DFT results

Within harmonic transition-state theory on optB88-vdW//rev-vdW-DF2, the surface reaction NH<sub>3</sub>* + F* ⟶ NH<sub>2</sub>* + HF* on the Rh(100) slab (remark: the same calculation in rev-vdW-DF2 missed its lab check on barriers; a lower minimum lies just before the saddle) is found to have a log10 k<sub>fwd</sub> (s⁻¹ per site, unit coverages) at 200 °C of 5.8, a log10 k<sub>fwd</sub> (s⁻¹ per site, unit coverages) at 300 °C of 6.8 and a log10 k<sub>fwd</sub> (s⁻¹ per site, unit coverages) at 400 °C of 7.5.
IrCl(CO)<sub>3</sub>* dissociation to Ir(CO)<sub>3</sub>* + Cl* on CH<sub>3</sub>/Ir(111) with 5.8 CH<sub>3</sub> species/nm² (1.03 nm² cell) was studied in harmonic transition-state theory on rev-vdW-DF2 (remark: this method missed its lab check on clean surfaces' barriers; an adsorbed state may be short-lived; no saddle, as the path falls straight to the products; may be too fast, as any rise to the separated fragments isn't counted), where its lg(k<sub>fwd</sub>/s⁻¹) at 200 °C equals 11.4, its lg(k<sub>fwd</sub>/s⁻¹) at 300 °C equals 11.6 and its lg(k<sub>fwd</sub>/s⁻¹) at 400 °C equals 11.8.
Within harmonic transition-state theory on optB88-vdW//rev-vdW-DF2, the reaction Mo(CH2CHCH2)Cp(CO)2* → Mo(CH2CHCH2)(CO)2* + (Cp)* on Mo(321) precovered with 1.8 (Cp) per nm² (1.67 nm² cell) (remark: the same calculation in rev-vdW-DF2 missed its lab check on clean surfaces' barriers; an adsorbate's ring lies on the surface, and has nearly left its metal; it may split as it lands; the barrier may be far too high, as the path may not begin at the reactant's lowest pose; a lower path, on which other bonds change too, may exist; only an estimate, as no saddle converged; may be too fast, as any rise to the separated fragments isn't counted) is found to have a lg(k<sub>fwd</sub>/s⁻¹) at 200 °C of -35.2, a lg(k<sub>fwd</sub>/s⁻¹) at 300 °C of -26.3 and a lg(k<sub>fwd</sub>/s⁻¹) at 400 °C of -20.1.